First-principles data

A Cl atom (in Cl3Hf; bonded to Hf, and to Zr of the surface; Cl-Hf 2.52 Å, Cl-surface Zr 2.73 Å) of the adsorbed product of the step HfCl4 → HfCl3* + Cl* on bare monoclinic ZrO2(-111) (coverage 0.75 per nm²) was studied in PBEsol ΔSCF on r²SCAN+rVV10 geometries (remark: not checked against measurements; the product may have lower forms), where its Cl 2p3/2 BE shift (reference: Cl attached to Hf in HfCl4 vapor) equals -2.36 eV.
GaN, layered hexagonal, buckling suppressed by constraint, B dopant on 4.17% of cation sites (epitaxially strained to the (0001) plane of the wurtzite phase at +2% biaxial strain, single Ga46B2N48 SQS) was studied in DFT-r2SCAN (remark: not checked against measurements), where its a-axis lattice parameter equals 3.221 angstrom and its unit-cell parameter c equals 5.000 angstrom.
The reaction [C5H13O2Si]* + Mo(CO)6 → [C5H13O2Si]Mo(CO)5* + CO at a full inhibitor layer of trimethoxy(propyl)silane (bound by Si(nPr)(OMe)3 → SiC5H13O2* + CH2O* + ½ H2; 2.0 per nm²) on bare tungsten(110) (in-plane cell area 1.48 nm²) was studied in r²SCAN+rVV10 (remark: not checked against measurements; an unconfirmed saddle), where its transition-state energy relative to the separated reactants equals 1.09 eV and its E_a from the adsorbed state equals 1.72 eV.
The initial uptake of (2,4-dimethylpentadienyl)(ethylcyclopentadienyl)ruthenium after the inhibitor pyridine (100 Pa; a layer with a one-molecule gap in each cell wherever it stays) on bare TiN(100) versus amorphous SiO2 with 4.1 OH per nm² (precursor at 10 Pa) was studied in transition-state theory on rev-vdW-DF2//r²SCAN+rVV10 (no better than guessing on published processes) (remark: this method missed its lab check on sticking probabilities; first steps on ideal surfaces, not a film's selectivity; one patch of a glass that a learned potential made; the slab has a lower form; this approach missed its lab check on selectivity; uptake on SiO2 is rough; uptake on TiN(100) may be too low), where its base-10 logarithm of the TiN(100)-to-SiO2 uptake rate ratio at 250 °C equals -53.5 and its base-10 logarithm of the TiN(100)-to-SiO2 uptake rate ratio at 350 °C equals -45.9.
MoCl5 adsorbed on a full inhibitor layer of HCOOH (bound by HCOOH + OH* → CHO2* + H2O; 4.5 per nm²), less one molecule per cell, on amorphous Al2O3 with 7.2 OH per nm² (1.11 nm² cell, gas at 10 Pa) was studied in transition-state theory on HSE06-D3(BJ)//r²SCAN+rVV10 (remark: not checked against measurements; one patch of a glass that a learned potential made; the slab has a lower form; with estimated vibrations), where its lg θ_eq for molecular adsorption at 400 °C, with no reactions considered equals -1.5.
Within HSE06 on r²SCAN geometries, an In atom (bonded to 6 O; 3.76 Å from the defect) at an O vacancy holding one H (charge +1; as H on metal; the missing O was bonded to 2 In and 2 Zn; nearest metals In at 1.9 Å, In at 2.4 Å, Zn at 2.8 Å, Zn at 2.8 Å and Zn at 3.0 Å) in amorphous InGaZnO4 cooled from the melt at 270 K/ps (remark: such values missed their lab check, which had only other elements; a learned potential made the glass; the sign means little, as η is near 1) is found to have a ¹¹⁵In NMR quadrupolar coupling parameter C_Q of 244 MHz.
the gas-phase reaction HfBr(NMe2)3 → Hf(NMe2)3 + Br was studied in ωB97M(2)//PBE0-D3(BJ) (remark: not checked against measurements), where its bond-breaking enthalpy at 298 K equals 487.3 kJ mol⁻¹.
a single N adatom on Cu(111) was studied in RPBE (remark: the same calculation in r2SCAN+rVV10 missed its lab check on barriers), where its E_d (hopping, easiest direction) equals 0.280 eV.
Within optB88-vdW//rev-vdW-DF2, SiI2 on the silicon-terminated PtSi(011) surface, Miller index referred to axes b < a < c (remark: the same calculation in rev-vdW-DF2 missed its lab check) is found to have an energy of adsorption (negative = exothermic) of -2.32 eV and a formation energy w.r.t. HI(g) + SiH4(g) + H2(g) of -2.44 eV.
Nitrogen diffusing interstitially in Pt in Fm-3m, #225 was studied in PBEsol on rescaled r²SCAN geometries (remark: the same calculation in r2SCAN missed its lab check on diffusivities; run without spin, though r2SCAN would give the crystal moments), where its migration barrier for 3D diffusion without ZPE correction equals 1.76 eV and its ZPE-corrected 3D migration barrier (ZPE from r2SCAN) equals 1.72 eV.
an extra Li atom in amorphous GeO2 (charge +1, mean over cells) was studied in PBEsol on r²SCAN geometries (remark: not checked against measurements; a learned potential made the glass), where its diffusion barrier for 10 Å of travel starting at the global-minimum site equals 0.73 eV.
Within harmonic transition-state theory on RPBE//rev-vdW-DF2, the reaction chain-C6* → CCCCC* + C* on Si-terminated tetragonal WSi2(112) (chain-C6: a chain of bare carbon atoms) (remark: the surface itself rearranges; only an estimate, as no saddle converged) is found to have a log10 of the forward rate coefficient in s⁻¹ at 200 °C of -5.8, a log10 of the forward rate coefficient in s⁻¹ at 300 °C of -2.4, a log10 of the forward rate coefficient in s⁻¹ at 400 °C of 0.0 and a log10 of the reverse reaction rate per site in s⁻¹ at unit coverages and 300 °C of 2.9.
Within PBEsol ΔSCF on r²SCAN+rVV10 geometries, a Si atom (bonded to H and 3 N) of intact adsorbed SiH(NMe2)3 on bare, unpassivated (110) RuAl (coverage 1.00 × 10¹⁴ cm⁻²) (remark: its lab check passed, but had no case like this; at best metastable, as a reacted form is lower; the hole is probably overscreened in this small cell) is found to have a BE(Si 2p3/2) relative to the Fermi edge with single-line experimental calibration of 101.79 eV.
heavily doped SiGe (F-43m) with 3.12% substitution of Si by Bi ([Bi] = 7.3×10²⁰ cm⁻³) (atomically ordered alloy, neutral dopants on a regular lattice, r2SCAN cell of the dopant-free crystal, SOC off) was studied in HSE06 on r²SCAN geometries (remark: not checked against measurements; the mass is rough, as the band is strongly mixed), where its band velocity at the Fermi surface normalized to the undoped band's (corrected for the dopant array's band folding) equals 0.95.
Within r²SCAN+rVV10, initially unpassivated molybdenum (110) surface with hydrogen adsorbed to an areal density of 7.2 atoms/nm² (0.84 nm² slab cell) is found to have a back-bond scission count per cell of 0.0.
Within DD-r²SCAN, the complex formed by an interstitial hydrogen atom and arsenic incorporated on the silicon sublattice in 4H-SiC (global-minimum configuration found for each charge state) (remark: the pair may not be bound; not checked against measurements) is found to have a lowest principal elastic dipole moment at charge +2 and E_F = E_v (positive sign: defect expands the lattice) of 0.9 eV, a second-largest principal value of the elastic dipole tensor P_ij at q = +2 with the Fermi level at the valence band edge (positive sign for expansion) of 5.7 eV and a largest eigenvalue of the defect force-dipole tensor at charge +2, with the Fermi level at the valence band edge (positive when the defect expands the lattice) of 11.8 eV.